## CH3O* on Al-terminated Al3Ti(110)
rev-vdW-DF2 results
shortest O–Al bond length between adsorbate and surface: 1.90 Å
d(C–H) in the adsorbate: 1.10 Å
d(C–O) in the adsorbate: 1.45 Å

## the gas-phase reaction Bi(NH2)3 → Bi(NH2)2 + NH2
PBE0-D3(BJ) results
remark: not checked against measurements
BDE at 298 K: 238.9 kJ/mol
ΔS of reaction at T = 298 K and p = 1 bar: 165 J/(mol K)

## HfO2 (Pca21), Ti on Hf's site next to a vacancy of O, in its lowest form at each charge
DFT-HSE06 results
remark: its two charges lie on unlike sites or axes; not checked against measurements
charge-state transition level (+/−) referenced to the VBM: 4.23 eV
∂(ε(+1/-1) − E_VBM)/∂P: 1 meV/GPa
pressure coefficient of the (+1/-1) transition level relative to the conduction band, as depth below the CBM: 8 meV/GPa

## gas-phase abstraction Ni(acac)2 + H → Ni(CH3C(O)CHC(CH2)O)(acac) + H2, acac: acetylacetonate
PBE0-D3(BJ)//ωB97X-D3(BJ) results
remark: the same calculation in ωB97M-V missed its lab check on activation energies; a ground state's spin is unsure
H(TS) − H(separated reactants) at 298 K on the quartet path: 14.1 kJ/mol

## W on S's site beside a vacancy of S in the same plane in free-standing monolayer 2H-WS2
r²SCAN+rVV10 results
remark: not checked against measurements
neutral formation energy E_form (μ_W from bcc W, μ_S from α-S): 9.18 eV
zero-charge formation energy in W-rich growth conditions: 6.63 eV
zero-charge formation energy in S-rich growth conditions: 11.73 eV

## uncovered TiN(100) compared with amorphous Al2O3 having an OH density of 7.2 nm⁻², initial uptake of WOCl4 with no inhibitor, precursor supplied at 10 Pa
transition-state theory on optB88-vdW//r²SCAN+rVV10 (no better than guessing on published processes) results
remark: r2SCAN+rVV10 missed its lab check on sticking probabilities; first steps on ideal surfaces, not a film's selectivity; one patch of a glass that a learned potential made; the slab has a lower form; this approach missed its lab check on selectivity; uptake on Al2O3 may be too high; uptake on TiN(100) may be too high
log10 of the uptake rate ratio, TiN(100) versus Al2O3, 250 °C: 0.0
log10 of the uptake rate ratio, TiN(100) versus Al2O3, 400 °C: 0.0
log10 of the uptake rate ratio, TiN(100) versus Al2O3, 550 °C: 0.0

## gaseous SnH3I, name: trihydridoiodotin
ωB97M-V//ωB97X-D3(BJ) results
remark: not checked against measurements; probably a little low, as the bonds to iodine come out too short
VDE (anion): 2.18 eV

## the gas-phase dissociation TiCpH → TiH + Cp
r²SCAN-D4//ωB97X-D3(BJ) results
remark: not checked against measurements
bond strength (BDE, 0 K): 4.16 eV